Computed values

DFT-r2SCAN run on interstitial O at the asymmetric 64° grain boundary (8 -9 1 12)/(3 2 -5 -18) in hcp Ru, site ranked 151 of 159 from the most stable by a learned potential, 0.8 solute atoms per nm² finished: shortest oxygen-ruthenium distance = 1.98 angstrom, Bader-analysis charge state of the oxygen solute (negative = electrons gained) = -1.06 e, Voronoi volume of the O solute = 8.8 Å³
HSE06-D3(BJ)//r2SCAN+rVV10 run on hydroxylated α-cristobalite SiO₂(101) with 4.9 single silanols per nm², reaction O-H* + GaMe3 → O-GaMe2* + CH4 (first ligand exchange), 1.63 nm² surface cell (remark: not checked against measurements) finished: adsorption energy before reaction (negative if bound) = -0.83 eV, net reaction energy including product desorption, from separated reactants to separated products = -1.44 eV, E_rxn at the most stable site found (separated products vs. separated reactants) = -1.70 eV, energy change from separated reactants to products still adsorbed on the surface = -1.63 eV, desorption energy of the gaseous product = 0.19 eV
DFT-r2SCAN run on amorphous InGaZnO4 (cooled at 3 K/ps), Ga atom (neighbours O at 1.79, 1.88 and 1.89 Å; nearest metal Zn at 2.99 Å; 1.79 Å from the defect) with the most spin in its sphere at an O vacancy (charge +1; the missing O was bonded to 2 Ga and 2 Zn; nearest metals Ga at 1.8 Å, Zn at 2.0 Å, Zn at 2.3 Å, Ga at 2.4 Å and Ga at 3.6 Å) (remark: a learned potential made the glass; this form is never the stable one in HSE06) finished: s contribution to the local spin moment in the PAW sphere = 0.069 electrons, p-electron spin moment of the atom within its PAW sphere = 0.089 electrons, d-orbital spin population in the atom's PAW sphere = 0.013 electrons
binary-encounter-Bethe (BEB) theory on Hartree-Fock orbitals with an ωB97M-V threshold run on gaseous WF5Cl, name: chloropentafluorotungsten (remark: not checked against measurements; Hartree-Fock's electronic state may differ from DFT's) finished: maximum total electron-impact ionization cross section = 10.3 Å², electron energy at which the ionization cross section peaks = 111 eV
DFT-HSE06 run on polar orthorhombic (Pca21) Hf0.5Zr0.5O2 with Lu on 6.25% of the cation sites and Ta on 6.25% of the cation sites, stress-free, one quasi-random Hf14Zr14Lu2Ta2O64 cell, single domain, axis 1 the long one and 3 along the polarization as counted from fluorite (remark: not checked against measurements) finished: piezo coefficient d33 = -1.6 pm/V, piezo coefficient d31 = -4.6 pm/V, piezo coefficient d32 = -1.8 pm/V, piezo coefficient d15 = -3.8 pm/V, piezo coefficient d24 = 6.5 pm/V, effective thin-film piezoelectric constant d33,f, clamped in plane, along c = -3.37 pm/V
ωB97M-V//r2SCAN+rVV10 with a CCSD(T) cluster correction run on β-Si₃N₄(0001) terminated with 6.0 NH₂/nm² and 6.0 NH/nm², etch step (*N)2(*NH)Si(NH2) + H2O(g) → (*N)(*NH)Si(NH2)(OH) + *NH (H2O breaking the Si-N back bond (to *N)), 1.50 nm² surface cell (remark: not checked against measurements) finished: adsorption energy before reaction (negative if bound) = -0.43 eV, reaction energy from the separated reactants to the product = 1.01 eV
scalar-relativistic r2SCAN run on isolated neutral Ta–Bi atom pair, lowest of the calculated electronic states finished: HOMO eigenvalue at an interatomic distance of 1 Å = -4.57 eV, HOMO eigenvalue at an interatomic distance of 1.1 Å = -4.07 eV, HOMO eigenvalue at an interatomic distance of 1.2 Å = -4.82 eV, HOMO eigenvalue at an interatomic distance of 1.3 Å = -4.25 eV, HOMO eigenvalue at an interatomic distance of 1.4 Å = -4.41 eV, HOMO eigenvalue at an interatomic distance of 1.5 Å = -4.41 eV
DFT-r2SCAN run on amorphous In-Zn oxide (In:Zn = 5:1), O atom (bonded to 3 In; 3.11 Å from the defect) at an O vacancy holding one H (charge +1; as H on metal; the missing O was bonded to 3 In; nearest metals In at 2.1 Å, In at 2.3 Å, In at 2.5 Å, In at 3.1 Å and In at 3.2 Å) (remark: such values missed their lab check; a learned potential made the glass) finished: NQCC C_Q for ¹⁷O = 8.06 MHz, η (EFG) = 0.31
r2SCAN+rVV10 run on hydroxylated α-Al₂O₃(0001) with a bridging OH density of 15.3 nm⁻², band of the Si-Cl stretch of Cl bonded to Si (mixed with the motion of the slab's own bonds; one mode per cell) at the reacting site after the step O-H* + SiH2Cl2 → O-SiH2Cl* + HCl, cell area 1.4 nm² (remark: not checked against measurements; the product may have lower forms; less sure, as it couples to atoms that were held) finished: IIR per cell (E ⊥ surface) = 21 km/mol
r2SCAN ΔSCF on r2SCAN+rVV10 geometries run on hydroxylated monoclinic HfO2(-111), with 2.3 terminal OH and 2.3 bridging OH per nm², F atom (bonded to C, and to Hf of the surface) of intact adsorbed CF4, coverage 0.76 per nm² (remark: its lab check passed, but had no case like this) finished: binding energy Eb of the fluorine 1s level with respect to the vacuum level of the surface without adsorbates (calibrated to one measured line) = 694.43 eV
ωB97M-V//r2SCAN+rVV10 run on amorphous WO3 with 4.1 OH per nm² (a model of tungsten's native oxide), MoF6 adsorbed, 1.46 nm² cell (remark: not checked against measurements; one patch of a glass that a learned potential made) finished: non-dissociative adsorption energy (negative if bound) = -0.51 eV
RPBE on rescaled r2SCAN geometries run on ZrC in Fm-3m, neutral C vacancy, removed C referred to the pure element (remark: not checked against measurements) finished: formation energy = 0.9 eV
LAK on r2SCAN geometries run on a-InGaZnO (In:Ga:Zn = 5:1:3), In atom (bonded to 5 O at 2.09 to 2.27 Å), defect-free, melt-quenched sample 1 (remark: such values missed their lab check, which had only other elements; a learned potential made the glass; the sign means little, as η is near 1) finished: C_Q(¹¹⁵In) = 217 MHz
RPBE//r2SCAN+rVV10 run on Si(111), with one H on each top Si atom, after adsorbing 3.5 HCl per nm², 1.15 nm² cell (remark: a rebuilt layer, which a real surface needn't reach; r2SCAN+rVV10 missed its lab check on level shifts) finished: change in the vacuum level from the unmodified surface, with potentials aligned deep in the slab = 0.44 eV
DFT-HSE06 run on N_O in amorphous In-Ga oxide (In:Ga = 2:1), O site, d(O–Ga) = 1.87, 1.89 Å and d(O–In) = 2.41, 2.47 Å in the defect-free cell, EF = E_CBM, chemical potentials from ½N₂ and ½O₂ (remark: a learned potential made the glass; not checked against measurements, and a related check on crystals missed; a single hole may be bound too weakly; one site in one model; a lower form of another sort isn't counted) finished: ΔEf (charge 0) = 4.71 eV
ωB97M(2) with measured sublimation enthalpies run on reaction Zn(C2H5)2(g) + MoO2Br2(g) → Mo(s) + ZnBr2(g) + C2H6(g) + 2 CO(g) + 2 H2(g) (remark: the same calculation in ωB97M-V missed its lab check) finished: reaction enthalpy at 298 K = 0.21 eV
DFT-r2SCAN run on N interstitial in a Ti₃AlC(001)/monoclinic HfO₂(001)/Ti₃AlC(001) stack, 7.5×10¹³ defects/cm² in the electrode's outermost atomic layer at interface 1 (remark: one site in one model; only its sign was checked against measurements) finished: ΔΦe, positive for increasing effective work function = -0.02 eV
ωB97M-V//PBE0-D3(BJ) run on the gas-phase reaction WFCl5 → WCl5 + F (remark: spin-orbit coupling is treated only roughly) finished: bond dissociation enthalpy at 298 K = 345.8 kJ/mol, reaction Gibbs free energy at 298 K and 1 bar = 302 kJ/mol, reaction Gibbs free energy at 500 K and 1 bar = 273 kJ/mol, reaction Gibbs free energy at 700 K and 1 bar = 244 kJ/mol
DFT-PBEsol run on In-doped wurtzite AlN with In on 16.7% of cation sites, biaxially strained (-3%) (0001) film, single Al₄₀In₈N₄₈ SQS, coherent polarization reversal through the layered hexagonal phase (remark: not checked against measurements) finished: polarization reversal barrier = 690.0 meV per formula unit, energy of the switched state referenced to the as-built state, dopants staying on the same sites = 0.3 meV per formula unit, Psp (half the switching charge along c) = 144.5 μC cm⁻²
r2SCAN ΔSCF on r2SCAN+rVV10 geometries run on bare Rh(111), N atom (bonded to 3 Rh of the surface) of adsorbed atomic N, coverage 1.01 per nm² finished: binding energy of the N 1s photoemission line (zero at the Fermi level, calibrated using one measured line) = 397.35 eV
HSE06 on r2SCAN geometries run on indium zinc oxide (amorphous, 1 In per 1 Zn), O atom (bonded to 4 In; 3.87 Å from the defect) at an O vacancy (charge 0; the missing O was bonded to 3 In; nearest metals In at 1.8 Å, In at 1.9 Å, In at 2.7 Å, Zn at 3.0 Å and Zn at 3.3 Å) (remark: such values missed their lab check; a learned potential made the glass) finished: NQCC C_Q for ¹⁷O = 1.22 MHz
ωB97M-V//ωB97X-D3(BJ) run on gas-phase dissociation SMe⁻ → CH3⁻ + S, parent molecule: methanethiyl radical (remark: not checked against measurements) finished: E_diss at 0 K = 4.92 eV